| Crystal | System | Theory | Remark | H binding energy (positive if bound) relative to interstitial H 5.5 Å into ZnO, Fermi level at the ZnO VBM [eV] | Energy to release H into an interstitial site 5.5 Å into ZnO, Fermi level mid-gap in ZnO [eV] |
|---|---|---|---|---|---|
| O vacancy with added H near the interface of amorphous Al2O3 on ZnO(11-20) | ZnO side of interface 1, d = 0.5 Å | HSE06 | one site in one model; the passivant doesn't stay bonded at the defect; its depth differs with its charge; not checked against measurements | 1.22 | 1.22 |